DFT results

We ran derived from AFQMC on cohesion (with the RPA's size correction) on half-Heusler LiMgSb (F-43m) and found that its correlation contribution to E_coh is 1.18 eV atom⁻¹.
We ran HSE on K3HP2O6F2 (Cc) and found that its calculated smallest direct band-gap energy E_g,dir is 7.03 eV.
We ran r²SCAN on Sr2Ta2O7 (P21/c) and found that its compression modulus is 125 GPa.
When ZrPdSn (F-43m) is calculated with the relaxation of a second structure type (r²SCAN+rVV10), the calculated Kohn–Sham gap of the PbFCl-type phase is 0.00 eV.